DFT results

Task: estimate the transition-state theory on rev-vdW-DF2//r2SCAN+rVV10 (no better than guessing on published processes) result for the initial uptake of RuO4 with no inhibitor on bare Ru(0001) versus amorphous SiO2 with 4.1 Si-CH3 per nm² (at 10 Pa precursor) (remark: this method missed its lab check on sticking probabilities; first steps on ideal surfaces, not a film's selectivity; one patch of a glass that a learned potential made; the slab may have a lower form; this approach missed its lab check on selectivity; uptake on Ru(0001) may be too high; uptake on methylated SiO2 may be too low).
Answer: log10 of the uptake rate on Ru(0001) over that on methylated SiO2 (150 °C) 14.3, log10 of the uptake rate on Ru(0001) over that on methylated SiO2 (250 °C) 12.3 and log10 of the uptake rate on Ru(0001) over that on methylated SiO2 (350 °C) 11.3

Task: estimate the scalar-relativistic LDA result for an isolated pair of neutral Si and Pd atoms (lowest electronic state found, head-on collision, by centre-of-mass energy) (remark: not checked against measurements).
Answer: distance of closest approach at 1000 eV 0.530 Å and distance of closest approach at 3000 eV 0.3604 Å

Task: estimate the LAK result for BaRhGe₃ (I4mm) (r²SCAN geometry).
Answer: ρλ along the a axis at constant λ 22.0 ×10⁻¹⁶ Ω m², c-axis ρ₀λ figure of merit in the constant-mean-free-path approximation 16.6 ×10⁻¹⁶ Ω m² and resistivity-mean free path product ρλ in the constant-λ approximation (from the orientationally averaged conductivity) 19.8 ×10⁻¹⁶ Ω m²

Q: What does DD-RSH-CAM give for B_O in A-La₂O₃ (1a site, nearest neighbours 6 La + 6 O, d_avg = 2.94 Å)?
A: The closest boron–lanthanum distance, charge state -1 is 2.75 Å, the off-center displacement of B (charge state -1) is 0.00 Å, the closest boron–lanthanum distance, charge state -2 is 2.74 Å, the off-center displacement of B (charge state -2) is 0.00 Å, the closest boron–lanthanum distance, charge state -3 is 2.70 Å and the off-center displacement of B (charge state -3) is 0.00 Å.